HfTaNb2S2 [P4mm] by MS2 => heat of formation -0.83 eV atom⁻¹
WC-type ReC by DFT (r2SCAN) => heat of formation 0.19 eV atom⁻¹
triclinic BaV2O2F8 [#2] by hybrid DFT (HSE06) => heat of formation -3.15 eV atom⁻¹
monoclinic Cs3K2GeO3(NH)(NH2) [#7] by DFT (r2SCAN) => heat of formation -1.03 eV atom⁻¹
trigonal Fr3NiFe2O6 [#147] by r2SCAN+U => heat of formation -1.51 eV atom⁻¹
monoclinic Y3O4 [#12] by DFT (r2SCAN) => heat of formation -3.62 eV atom⁻¹
trigonal W3SiN5 [#150] by DFT (r2SCAN) => heat of formation -0.71 eV atom⁻¹
WRe3C4 [P-6m2] by DFT (r2SCAN) => heat of formation 0.10 eV atom⁻¹
tetragonal TaOs2 [#141] by DFT (r2SCAN) => heat of formation -0.22 eV atom⁻¹
orthorhombic HfRuB2 [#62] by DFT (r2SCAN) => heat of formation -0.78 eV atom⁻¹
tetragonal KNbMoO6 [#100] by r2SCAN+rVV10 => heat of formation -2.50 eV atom⁻¹
orthorhombic TaPd2Ge3 [#26] by DFT (r2SCAN) => heat of formation -0.35 eV atom⁻¹
Sn29Si31Bi10 [P3], no spin by DFT (r2SCAN) => heat of formation 0.06 eV atom⁻¹
monoclinic MnCoGe2 [#4] by DFT (r2SCAN) => heat of formation -0.01 eV atom⁻¹
rhombohedral ScTi3Co3Pd9 [#166] by DFT (r2SCAN) => heat of formation -0.55 eV atom⁻¹
monoclinic Zn3O2Se [#14] by r2SCAN+rVV10 => heat of formation -1.32 eV atom⁻¹
Y4MnN5 [Immm] by DFT (r2SCAN) => heat of formation -1.64 eV atom⁻¹
orthorhombic TiSbSe3 [#62] by r2SCAN+rVV10 => heat of formation -0.83 eV atom⁻¹
monoclinic HfSn3O5 [#14] by r2SCAN+rVV10 => heat of formation -2.21 eV atom⁻¹
Co5SiP2 [Amm2] by r2SCAN+rVV10 => heat of formation -0.29 eV atom⁻¹
triclinic Sc2CrMoN5 [#2] by DFT (r2SCAN) => heat of formation -1.20 eV atom⁻¹
tetragonal Co2Be9Si [#115] by DFT (r2SCAN) => heat of formation -0.22 eV atom⁻¹
rhombohedral MgMnTc2O6 [#146] by r2SCAN+U => heat of formation -2.06 eV atom⁻¹
monoclinic MoMn3As3 [#12] by r2SCAN+rVV10 => heat of formation -0.35 eV atom⁻¹
AlMoO3(PO4) [P-1] by r2SCAN+rVV10 => heat of formation -2.55 eV atom⁻¹
orthorhombic CaGePN3 [#36] by DFT (r2SCAN) => heat of formation -0.83 eV atom⁻¹
trigonal W3Sn2 [#164] by DFT (r2SCAN) => heat of formation 0.05 eV atom⁻¹
monoclinic CoPd7Ga4 [#11] by DFT (r2SCAN) => heat of formation -0.55 eV atom⁻¹
rhombohedral Ce2Co3AlH6 [#166], non-spin-polarized by DFT (r2SCAN) => heat of formation -0.28 eV atom⁻¹
triclinic ZrRuF8 [#2], non-spin-polarized by r2SCAN+rVV10 => heat of formation -2.90 eV atom⁻¹
monoclinic Ti2AsF [#7] by r2SCAN+rVV10 => heat of formation -1.83 eV atom⁻¹
monoclinic Ca3Ag4Si3 [#14] by DFT (r2SCAN) => heat of formation -0.37 eV atom⁻¹